Simulation summary

r2SCAN on HSE06 geometries gives Ir on Zr's site in monoclinic ZrO2 [P21/c] (charge 0, spin 1/2, about C1 symmetry, nucleus: O with 1 Ir at 2.07 Å and 3 Zr at 2.19 to 2.32 Å, 2.07 Å from the atom with the most spin) a ¹⁷O quadrupole coupling constant of -4.22 MHz and a N↑ − N↓ in the atom's Voronoi cell of 0.052 electrons. r2SCAN+rVV10 gives a Cl atom (in Cl2OV; bonded to V; accepting an H bond from O; Cl-V 2.24 Å) of the adsorbed product of the step O-H* + VOCl3 → O-VOCl2* + HCl on hydroxyl-terminated α-Al2O3(0001) at a bridging OH coverage of 15.3 nm⁻² (coverage 0.73 per nm²) (remark: the product may have lower forms) an accepted H-bond length (H···acceptor, O donor) of 2.35 Å and a z coordinate relative to the highest non-hydrogen atom of the slab without adsorbate of 2.7 Å. r2SCAN on r2SCAN+rVV10 geometries gives a Ti atom (bonded to 4 Cl, and to O and F of the surface) of intact adsorbed TiCl4 on amorphous HfO2 with 6.7 F per nm² (coverage 0.84 per nm²) (remark: one small patch, and a learned potential made the glass; the surface is metastable, as it has a lower form; a bond of the surface opens; less sure, as electrons probably drifted into a level that the hole pulls down) a final-state Bader charge of Ti, including the core-hole charge of 1.83 e and a change in adsorbate Bader electron population from the ground state to the core-hole state (overestimates electron transfer) of 0.43. transition-state theory on RPBE//r2SCAN+rVV10 predicts that the reaction O-AlEt(OH)* + H2O → O-Al(OH)2* + C2H6 (co-reactant's ligand exchange; following O-H* + AlEt3 → O-AlEt2* + C2H6 and then O-AlEt2* + H2O → O-AlEt(OH)* + C2H6; the grafted Al is bonded to one O and one OH of the surface) on (101)-oriented alpha-cristobalite SiO2 with a silanol number of 4.9 OH/nm2 (all single silanols) (1.63 nm² cell) (remark: r2SCAN+rVV10 missed its lab check on barriers) has a base-10 logarithm of the forward reaction rate constant (s⁻¹) from the adsorbed complex at 400 °C of 2.7. r2SCAN+rVV10 gives a surface Rh atom (bonded to 9 Rh, and to Zn of the adsorbate; level with the adsorbate-free surface's top heavy atom; one of 3 alike) beside the adsorbed product of the step ZnEt* → Zn* + Et* (earlier: ZnEt2 dissociates at its bond to Et) on bare Rh(111) (coverage 1.01 per nm²) (remark: the product may have lower forms) a minimum Rh–Rh bond length of 2.64 Å, a longest Rh–Rh bond length of 2.75 Å and a Rh(surface)-Zn(adsorbate) bond distance of 2.50 Å. LAK on r2SCAN geometries predicts that a Zn atom (bonded to 4 O; 3.91 Å from the defect) at interstitial H (charge -1; as H on metal; nearest metals Zn at 1.6 Å, In at 1.9 Å, Zn at 2.4 Å, Zn at 2.5 Å and Ga at 2.9 Å) in amorphous In-Ga-Zn oxide (In:Ga:Zn = 2:1:3) (remark: such values missed their lab check; a learned potential made the glass; usually not the lowest form at this charge) has a nuclear quadrupole coupling constant C_Q of ⁶⁷Zn of -13.6 MHz. r2SCAN meta-GGA gives a substitutional iron atom (FeTa) in Ta [P42/mnm, tetragonal] (the lowest of the inequivalent sites) a QTAIM atomic charge q(Fe) of -0.79 e, a Fe magnetic moment of 2.32 μB, a relaxation volume of -7.6 Å³ and a minimum Fe-Ta distance of 2.64 Å. RPBE on r2SCAN+rVV10 geometries predicts that an MFM capacitor of tetragonal (P4mm) PbTiO3 (001) with its VN(001) top and bottom electrodes shorted (16 cation planes thick, ending in TiO2 below and PbO above, rock-salt VN strained to fit the film, abrupt single-domain model, at the top electrode) (remark: the same calculation in r2SCAN+rVV10 missed its lab check; the electrode is strained by up to 5.3%; sensitive to spin; carriers spilled into the film in r2SCAN+rVV10, so barriers and fields reflect a pinned band edge, not the interface; electrons in the film probably pin an interface's barrier; sensitive to the k-mesh; includes any change in the interface's bonding) has a Φ_n(P away from electrode) − Φ_n(P toward electrode) of -0.05 eV. r2SCAN on r2SCAN+rVV10 geometries predicts that a freestanding (110)-oriented rutile GeO2 (P42/mnm) film 4 cation layers thick (2×1 cell, with 2 HCl taken up on each face per 36 Å² cell) (remark: not checked against measurements; sensitive to the arrangement of H) has an unsigned vacuum potential jump ΔV_vac between opposite faces of 0.01 eV. r2SCAN+rVV10 predicts that the band of the symmetric Si-C stretch of CH3 bonded to Si (one mode per cell) at the reacting site before the step O-H* + O-SiMe2(NMe2)* → (O)2SiMe2* + HNMe2 (earlier: SiMe2(NMe2)2 binds at O-H and loses NMe2 as HNMe2) on a-InGaZnO4 with 6.9 surface OH sites per nm² (1.2 nm² cell) (remark: one small patch, and a learned potential made the glass) has a mean length of the bonds involved in the stretch of 1.857 Å, a Cartesian force constant of the bonded pair projected onto the bond axis of 15.3 eV/Å² and a fraction of the band's vibrational character from the assigned motion of 66 %. HSE06 ΔSCF on r2SCAN+rVV10 geometries predicts that a surface Si atom (bonded to 4 N; 0.6 Å below the adsorbate-free surface's top heavy atom) beside reacted MoF6 (split into F3Mo (on N) and 3 × F (on Si)) on clean β-Si3N4(0001) slab (coverage 0.67 per nm²) (remark: its lab check passed, but had no case like this; the surface is metastable, as it has a lower form; other products may be lower) has a Si 2p3/2 binding energy (referenced to the vacuum level of the adsorbate-free surface, calibrated to one measured line) of 107.83 eV and an E_B(Si 2p3/2) − E_B(substrate Si 2p3/2) of 1.02 eV. RPBE//rev-vdW-DF2 predicts that the reaction Si3H8* → SiH3SiH2* + SiH3* on Si-terminated MnP-type RhSi(011) (axes b < a < c) precovered with 10.1 F per nm² (1.58 nm² cell) (remark: the layer has a lower arrangement that the search missed; the surface itself rearranges; counts from the reactant's rearranged layer; the top may be too high, as its layer is in a higher form than the reactant's; may include a further rebuilding of the surface; only an estimate, as no saddle converged; it binds differently on the clean surface; the clean surface's value is doubtful) has an E_TS(covered) − E_TS(clean), both relative to the gas phase of 1.17 eV.